Simulation summary

[r²SCAN shifted to the HSE06 gap] orthorhombic KAsO2 [Pbcm]: refractive index na at 589 nm = 1.71, refractive index nb at 589 nm = 1.84, refractive index along the c axis at 589 nm = 1.82
[r²SCAN+rVV10 shifted to the HSE06 gap] orthorhombic ThCuRbS3 [Cmcm]: refractive index na at 589 nm = 2.49, refractive index nb at 589 nm = 2.24, refractive index along the c axis at 589 nm = 2.51
[r²SCAN shifted to the HSE06 gap] monoclinic BaCaC2O6 [C2/c]: n at 589 nm along the indicatrix axis 29° from the crystallographic c axis = 1.55, refractive index nb at 589 nm = 1.70, refractive index for 589 nm light polarised at an angle of 50° to the a-axis = 1.72 [measured: BaCaC2O6 (paralstonite, P321): refractive index = 1.672 (at 589 nm, in the basal plane)]
[r²SCAN+rVV10 shifted to the HSE06 gap] monoclinic C7H7FN2S [P21/c]: refractive index for 589 nm light polarised at an angle of 40° to the a-axis = 1.62, n at 589 nm along the indicatrix axis 45° from the crystallographic c axis = 1.90, refractive index nb at 589 nm = 2.07
[r²SCAN+rVV10 shifted to the HSE06 gap] triclinic BiN3S4Cl4 [P-1]: refractive index at 589 nm for light polarized at 11° to b = 1.90, n at 589 nm along the indicatrix axis 44° from the crystallographic c axis = 2.31, refractive index for 589 nm light polarised at an angle of 41° to the a-axis = 2.48
[r²SCAN+rVV10 shifted to the HSE06 gap] rhombohedral Ca2P2Se6 [R-3]: refractive index perpendicular to the c axis at 589 nm = 2.66, refractive index along the c axis at 589 nm = 2.37
[r²SCAN+rVV10 shifted to the HSE06 gap] tetragonal BeHg3Se4 [I-42m]: refractive index perpendicular to the c axis at 589 nm = 3.20, refractive index along the c axis at 589 nm = 3.17
[r²SCAN shifted to the HSE06 gap] K3YAc2O6 [C2/m]: index of refraction at 589 nm for light polarized perpendicular to the ab-plane = 1.80, refractive index na at 589 nm = 1.88, refractive index nb at 589 nm = 1.88
[r²SCAN shifted to the HSE06 gap] orthorhombic SnMg2GeN4 [Pmn21]: refractive index na at 589 nm = 2.32, refractive index nb at 589 nm = 2.24, refractive index along the c axis at 589 nm = 2.30
[r²SCAN+rVV10 shifted to the HSE06 gap] BaLuCuSe3 [Cmcm]: refractive index na at 589 nm = 2.79, refractive index nb at 589 nm = 2.70, refractive index along the c axis at 589 nm = 2.78
[r²SCAN shifted to the HSE06 gap] NaNbSe2 [P63/mmc]: refractive index perpendicular to the c axis at 589 nm = 4.40, refractive index along the c axis at 589 nm = 3.07
[r²SCAN+rVV10 shifted to the HSE06 gap] rhombohedral PbTl2Te2 [R-3m]: refractive index perpendicular to the c axis at 589 nm = 7.46, refractive index along the c axis at 589 nm = 6.92
[r²SCAN shifted to the HSE06 gap] rhombohedral KInSe2O8 [R-3]: refractive index perpendicular to the c axis at 589 nm = 1.72, refractive index along the c axis at 589 nm = 1.73
[r²SCAN shifted to the HSE06 gap] monoclinic Ga5CuS8 [C2]: n at 589 nm along the indicatrix axis 9° from the crystallographic c axis = 2.55, refractive index nb at 589 nm = 2.55, refractive index at 589 nm nearly normal to the bc plane = 2.59
[r²SCAN shifted to the HSE06 gap] K3Zn2HF6 [I4/mmm]: refractive index perpendicular to the c axis at 589 nm = 1.50, refractive index along the c axis at 589 nm = 1.55
[r²SCAN shifted to the HSE06 gap] trigonal DyTl3As2O6 [P-3m1]: refractive index perpendicular to the c axis at 589 nm = 2.25, refractive index along the c axis at 589 nm = 2.30